First-principles data

Ta4BeB3 (Pmm2) / r2SCAN / density of B p states at the Fermi level: 0.0148 per eV per atom of any kind